Computed values

Compound & Symmetry & Theory & Remark & E_mix (ref. Sr2ZrTiO6 and Pb2ZrTiO6, both I4/m) [meV/atom] \\
\hline
SrPbZrTiO6 & I-4 & DFT-r2SCAN & doubtful: the cell and its end members may not have kept one structure & -0.671 \\